Calculated properties

| formula | system | theory | remark | result |
|---|---|---|---|---|
| 4H-SiC | Si-site Ni (Ni_Si), polytype 4H, Si h-site, defect charge -1, spin 2S = 3, no carrier-phonon scattering, N_def = 1×10²⁰ cm⁻³ | PBEsol (partly with r²SCAN force constants) + T-matrix and Boltzmann transport | the same calculation in r2SCAN missed its lab check on dopants that give free carriers; the defect's scattering is probably a little low; leaves out scattering by the defect's spin or reorientation; from a small supercell, whose images affect the defect strongly | average inverse phonon lifetime due to defects at 2 THz 0.20 ns⁻¹; average inverse phonon lifetime due to defects at 3 THz 1.5 ns⁻¹; average inverse phonon lifetime due to defects at 4 THz 9.6 ns⁻¹; average inverse phonon lifetime due to defects at 6 THz 280 ns⁻¹; average inverse phonon lifetime due to defects at 8 THz 86 ns⁻¹; average inverse phonon lifetime due to defects at 12 THz 90 ns⁻¹ |
| β-Ga2O3 | Ga-site Si (Si_Ga), q = +1 defects at 1x10^20 cm^-3 on fourfold (tetrahedral) Ga sites, ignoring scattering from mobile carriers | r²SCAN + T-matrix and Boltzmann transport | this method missed its lab check on dopants that give free carriers; the defect's scattering is probably a little low | average inverse phonon lifetime due to defects at 1.5 THz 1.4 ns⁻¹; average inverse phonon lifetime due to defects at 2 THz 10 ns⁻¹; average inverse phonon lifetime due to defects at 3 THz 48 ns⁻¹; average inverse phonon lifetime due to defects at 4 THz 59 ns⁻¹; average inverse phonon lifetime due to defects at 6 THz 65 ns⁻¹ |
| diamond (C) | substitutional O impurity (O_C), +2 charge state, 1 × 10²⁰ defects per cm³, excluding phonon scattering by free carriers | PBEsol (partly with r²SCAN force constants) + T-matrix and Boltzmann transport | the same calculation in r2SCAN missed its lab check on dopants that give free carriers; from a small supercell, whose images affect the defect strongly | average inverse phonon lifetime due to defects at 4 THz 2.1 ns⁻¹; average inverse phonon lifetime due to defects at 6 THz 26 ns⁻¹; average inverse phonon lifetime due to defects at 8 THz 640 ns⁻¹; average inverse phonon lifetime due to defects at 12 THz 45 ns⁻¹; average inverse phonon lifetime due to defects at 16 THz 76 ns⁻¹; average inverse phonon lifetime due to defects at 24 THz 70 ns⁻¹ |